Computed values

When monoclinic ordered In0.4Al0.6As0.2Sb0.8 (Cm) is calculated with TASK, the computed minimum direct energy gap is 1.511 eV.

We ran HSEsol on orthorhombic MoSn2 (Fddd) and found that its DOS near E_F (about ±0.4 eV) is 0.345 states/eV per atom.

We ran LDA+U on tetragonal Ag2MnCl4 (I-4) and found that its largest atomic spin magnetic moment is 4.533 μ_B.

We ran r2SCAN on tetragonal Ca2IrZnC (P4/mmm) (at 5 GPa) and found that its volume is 18.8 Å3/atom.

We ran PBEsol on trigonal CoNi3Au3In3 (P3m1) and found that its formation energy from the elements is -0.04 eV per atom.

When cubic Os2CoGe (F-43m) is calculated with TASK, the DOS near E_F (about ±0.2 eV) is 0.642 states/eV per atom, the mean Fermi velocity ⟨v_F⟩ is 4.041 10⁵ m/s, the near-E_F spin polarization is 16.68 % and the largest atomic spin magnetic moment is 1.901 μ_B.

We ran PBEsol on monoclinic Nb4Co5Ni3 (Pm) and found that its formation energy from the elements is -0.20 eV per atom.

When pyrite-type SiN2 (+2.4% biaxial strain in the (001) plane) is calculated with SCAN+rVV10, the volume is 7.6 Å3/atom.